First-principles data

bare amorphous InGaZnO4, Cl atom (bonded to Al, and to Zn of the surface) of intact adsorbed AlCl3, coverage 0.86 per nm² by PBEsol ΔSCF on r²SCAN+rVV10 geometries (remark: not checked against measurements; one small patch, and a learned potential made the glass) => core-level Cl 2p3/2 binding-energy shift (relative to Cl bonded to Al in gaseous AlCl3) -1.89 eV